| formula | case | theory | longest Ru-C bond length within the adsorbate [Å] | longest C-O bond length within the adsorbate [Å] |
|---|---|---|---|---|
| Ru(Me-amd)2(CO)2 adsorbed on Al-terminated RuAl(100) precovered with 1.9 Me-amd per nm² | 1.61 nm² cell, Me-amd: N,N'-dimethylacetamidinate | rev-vdW-DF2 | 1.98 | 1.28 |